Simulation summary

1. ordered Mg0.75Zn0.25O (space group Imm2), (100) surface, 5.2 Å film: vdW-DF-C09 E_vac − E_CBM 2.64 eV
2. Sr3Ta2O8 (space group R-3m): hybrid DFT (HSE06) (remark: doubtful: two programs disagree under PBEsol) imaginary part of the refractive index at 193 nm 0.039
3. CsRbTeSe (space group P3m1), As substituting for Te, 1 in 9: DFT-PBEsol substitution energy E_sub 1.55 eV
4. ordered In0.75Ga0.25P0.25Sb0.75 (space group R3m), (11-20) surface, 6.6 Å film: HISS (remark: doubtful: it includes the strain energy of another functional's geometry) surface energy per unit area 0.54 J/m2
5. Mo2Si3C5 (space group Imm2), (010) surface, 15.3 Å film: MS1 work function 4.95 eV
6. Nb2W2Mo3 (space group C2/m), (100) surface, 9.9 Å film: hybrid DFT (HSE06) electronic density of states near the Fermi level (within about 0.2 eV) 0.577 states/eV per atom
7. Bi2O2ClBr (space group P4mm), sheet, 1 layer: r²SCAN+D3(BJ) average nearest-neighbour interatomic distance 2.585 Å, vertical distance between the top and bottom atoms 5.521 Å, lattice parameter a 3.878 Å
8. SrMg2Sn2 (space group Cmme): optB88-vdW electronic density of states near the Fermi level (within about 0.4 eV) 0.193 states/eV per atom
9. HfZr5NbN7 (space group R3m), neutral Zr vacancy (site 2 of 5), 42-atom cell: hybrid DFT (HSE06) electronic density of states near the Fermi level (within about 0.4 eV) 0.248 states/eV per atom
10. MoSSe (space group R3m), 2D sheet, 2 layers: r²SCAN+D3(BJ)+SOC (remark: doubtful) ionization potential (IP) 4.75 eV
11. GdTe2 (gadolinium ditelluride) (space group P4/nmm): HISS net spin moment 2.33 μ_B/atom
12. Pd10Au2In3Bi (space group Pmmm): PET-OMAD-S (machine-learned potential) E_form -0.40 eV per atom